layer of adsorbed C5H5 on a Mo(111) slab, 1.55 nm² surface supercell
functional: RPBE//rev-vdW-DF2
remark: not checked against measurements
adsorbate formation energy averaged over the layer, 0.6 nm⁻², with chemical potentials set by CH4(g) and H2(g): 5.16 eV
adsorbate formation energy averaged over the layer, 1.3 nm⁻², with chemical potentials set by CH4(g) and H2(g): 5.48 eV
adsorbate formation energy averaged over the layer, 1.9 nm⁻², with chemical potentials set by CH4(g) and H2(g): 5.62 eV
adsorbate formation energy averaged over the layer, 2.6 nm⁻², with chemical potentials set by CH4(g) and H2(g): 5.86 eV
adsorbate formation energy averaged over the layer, 3.9 nm⁻², with chemical potentials set by CH4(g) and H2(g): 6.28 eV
adsorbate formation energy averaged over the layer, 4.5 nm⁻², with chemical potentials set by CH4(g) and H2(g): 6.66 eV

zinc-blende GeSi (F-43m), substitutional Ru on the Si site (RuSi), ordered host, defect in charge state 0
functional: r2SCAN + T-matrix
remark: not checked against measurements; the real, disordered material conducts heat much less well
phonon-scattering resonance frequency f_res: 2.3 THz

a-SiO2 slab with 4.1 surface OH per nm², inhibitor layer of trichloro(propyl)silane (bound by Si(nPr)Cl3 + H* → SiC3H7Cl2* + HCl), 1.45 nm² surface unit cell
functional: r2SCAN+rVV10
remark: this method missed its lab check on layers' densities and losses; one patch of a glass that a learned potential made; the slab has a lower form; this layer may not form
θ_sat, until sites run out or further molecules gain over 0.5 eV less than the first: 2.8 molecules per nm²

4H-silicon carbide (P63mc), B interstitial (B_i), net magnetization 0 μB (q = +1), 1 μB (q = 0), metastable geometry for q = +1
functional: r²SCAN
remark: one charge is never the lowest (negative U); such energies were too low in their lab check
vertical optical emission energy, conduction band to defect, charge +1 before capture: 0.55 eV
vertical electron photoionization energy of the defect in charge state 0: 1.48 eV
vertical optical emission energy, defect to valence band, charge 0 before capture: 1.13 eV
vertical photoionisation energy for hole release from charge state +1: 2.05 eV

B adsorbed on Pt(111), 2.1 boron atoms per square nanometre, energetically most favourable site
functional: r2SCAN+rVV10 on rescaled rev-vdW-DF2 geometries
remark: the same calculation in rev-vdW-DF2 missed its lab check on pure metals
energy of adsorption per boron atom from BH3 gas with 3/2 H2 gas given off (negative for an exothermic process): -1.69 eV

the gas-phase dissociative ionization e⁻ + Si(tBu)F2 → Si(tBu)F⁺ + F + 2 e⁻
functional: r2SCAN-D4//ωB97X-D3(BJ)
remark: not checked against measurements
thermodynamic energy threshold E_thr at 0 K: 13.26 eV

AlCl3·CH3CH(CH3)OH adduct preceding gas-phase protolysis to Al(CH3CH(CH3)O)Cl2 and HCl, total electron spin 0
functional: ωB97M-V//ωB97X-D3(BJ)
remark: not checked against measurements
enthalpy relative to the separated reactants at 298 K: -143.7 kJ mol⁻¹

gaseous NiCl2(NHMe2), name: dichloro(dimethylamine)nickel
functional: ωB97X-D3(BJ)
center–ligand internuclear distance R(Ni–Cl): 2.140 Å
distance between Ni and N: 2.030 Å
Cl-Ni-Cl bond angle: 159 degrees
smallest Cl–Ni–N bond angle: 99 degrees
largest Cl–Ni–N bond angle: 103 degrees

gaseous Cl2, name: chlorine
functional: ωB97M-V//ωB97X-D3(BJ)
multiplicity of the electronic ground state: 1

bixbyite In2O3 (Ia-3), Ga on In's site next to N on O's site, charge -1, C1 symmetry, atom: the defect's N, with 1 Ga and 3 In as neighbours
functional: r²SCAN
Einstein frequency along the stiffest axis (all other atoms fixed): 657 cm-1
second-highest vibrational wavenumber from the single-atom partial Hessian (all other atoms frozen): 527 cm-1
lowest principal Einstein frequency of the atom with the rest of the lattice held fixed: 504 cm-1

a-HfO2 slab with 6.7 surface OH per nm², reaction C6H6N* + H* → aniline at a full inhibitor layer of aniline (bound by aniline + OH* → C6H6N* + H2O; 4.2 per nm²), 1.19 nm² surface unit cell
functional: transition-state theory on HSE06-D3(BJ)//r2SCAN+rVV10
remark: r2SCAN+rVV10 missed its lab check on layers' densities and losses; one patch of a glass that a learned potential made; other bonds change too; with estimated vibrations
Arrhenius activation energy for desorption of the gaseous product at 250 °C: 1.49 eV
lg(k_des/s⁻¹) for gaseous product desorption, T = 250 °C: 3.6

clean amorphous InGaZnO4 surface, C atom (bonded to 3 H and Si; one of 3 alike) of intact adsorbed SiMe3Cl, adsorbate coverage of 0.86 per nm²
functional: r2SCAN ΔSCF on r2SCAN+rVV10 geometries
remark: not checked against measurements; one small patch, and a learned potential made the glass; at best metastable, as a reacted form is lower
C 1s core-level shift with respect to C bound to 3 H and Si in gaseous trimethylchlorosilane: 0.06 eV
initial-state part of the C 1s shift (relative to C bonded to 3 H and Si in gaseous SiMe3Cl): 1.10 eV
final-state (screening) part of the C 1s shift (relative to C bonded to 3 H and Si in gaseous SiMe3Cl): -1.04 eV

NbC (niobium carbide) (Fm-3m), (211) slab, 15.6 Å slab, relaxed in the 1×1 cell, a cut that shares one atomic plane's atoms between the two sides, with C outermost on one side and Nb on the other, on the side cut with Nb outermost, for the outermost Nb atom
functional: r²SCAN
remark: may depend on the slab's thickness; r2SCAN probably overstates the clean faces' magnetism
outward relaxation relative to the bulk-terminated position: -0.20 Å
in-plane displacement from the bulk position: 0.04 Å
Bader charge: 1.15 e
d_min(Nb-C): 2.095 Å

CH2CO* → CH2* + CO* on Ni(111)
functional: RPBE//rev-vdW-DF2
remark: not checked against measurements
reaction energy at infinite separation of the adsorbed species: -0.93 eV

bare GaN(11-20), neutral C atom on N's site, surface cell area 1.14 nm²
functional: r2SCAN+rVV10
average C-host bond distance d_avg (surface atomic layer): 1.93 Å
mean C–host bond distance with C in the 2nd atomic layer: 1.96 Å
d_mean of the C–host bonds, C in the 3rd atomic layer: 1.98 Å
mean length of the C atom's bonds to the host (in the fourth atomic layer): 1.97 Å
mean length of the C atom's bonds to the host (in the fifth atomic layer): 1.97 Å

a-Al2O3 slab with 7.2 surface OH per nm², reaction C4H11O3Si* + H* → C4H10 + H2O3Si* at a full inhibitor layer of butyltrihydroxysilane (bound by Si(nBu)(OH)3 + OH* → SiC4H11O3* + H2O; 3.6 per nm²), 1.11 nm² surface unit cell
functional: transition-state theory on HSE06-D3(BJ)//r2SCAN+rVV10
remark: r2SCAN+rVV10 missed its lab check on layers' densities and losses; a higher saddle may lie on the way; one patch of a glass that a learned potential made; the slab has a lower form
lg(r_net / s⁻¹) per site, competing pathways excluded, T = 150 °C: -11.3
lg(r_net / s⁻¹) per site, competing pathways excluded, T = 250 °C: -6.7
lg(r_net / s⁻¹) per site, competing pathways excluded, T = 350 °C: -3.6
lg(r_net / s⁻¹) per site, competing pathways excluded, T = 450 °C: -1.3